Simulation summary

We ran r2SCAN on AlFeGe (#129) and found that its enthalpy of formation is -0.07 eV atom⁻¹.